Calculated properties

According to r²SCAN, the (001) surface of Zr(SeO3)2 [P21/c] (ending in Se (out of SeO) over O, O (out of SeO), O, Zr, O, SeO, O, O, SeO and O) has an E_surf of 0.30 J/m^2.
At the r2SCAN+U level, a chemically disordered alloy of Ni₀.₀₈₃Ca₀.₉₁₇Nb₂O₆ [Pbcn] shows a mixing energy of 5.5 meV per atom, a regular solution parameter Ω of 0.651 eV per shared site, a net spin magnetic moment per atom of 0.02 Bohr magnetons per atom, a crystal density of 4.77 g/cm^3 and an excess volume relative to Vegard's law of 0.4 %.
At the r2SCAN+U level, a (0 0 1)-oriented V₃SrO₇ surface [Pmmn] (outermost layer Sr, subsurface 2 O, O and 2 V) shows an E_surf of 0.72 J/m^2.
According to r2SCAN with HSE06 band edges, substitutional chromium on the scandium site (Cr(Sc)) in ScGeSbO₆ [P4₂nm] (optimal growth conditions for forming the defect) (remark: further charges may be stable; Its formation energy is below zero at every Fermi level, so either the crystal takes up this defect in bulk, or a competing phase that would limit it isn't listed) has a defect formation energy at the valence band maximum (q = +3) of -1.71 eV, a defect formation energy at the valence band maximum (q = +2) of -2.16 eV, a defect formation energy at the valence band maximum (q = +1) of -1.66 eV and a defect formation energy at the valence band maximum (q = 0) of -0.31 eV.
At the HSE06 level, helium interstitial migration in GaP (charge state 0) shows a migration barrier for 3D diffusion of 0.75 eV.
According to HSE06, a (0 1 0)-oriented ZnCu₂GeSe₂S₂ surface [Fmm2] (outermost layer ZnGeS₂, subsurface Cu₂Se₂, from the bulk band edges) has an electron affinity χ of 4.53 eV.
According to r2SCAN with HSE06 band edges, a tin-on-copper antisite (Sn(Cu)) in kesterite SnBeCu₂Se₄ (2c position, (x, y, z) = (0, 0.5, 0.25)) (remark: further charges may be stable) has a ZPL (e⁻ capture at q = +2) of 0.83 eV, an E_rel (e⁻ capture at q = +2) of 0.33 eV, an average phonon energy ⟨ħω⟩ for electron trapping at a defect of charge +2 of 22 meV, a lower bound on the Huang–Rhys factor S for electron capture in charge state +2 of 14.8, a classical barrier height Eb for radiationless electron capture at defect charge +2 of 0.19 eV and a peak photon energy emitted if electron capture by the +2 charge state is radiative of 0.50 eV.
According to r²SCAN, a (1 0 0)-oriented In₄PdSr surface [Cmcm] (outermost layer In4PdSr, subsurface In4PdSr) has an E_vac − EF of 3.85 eV.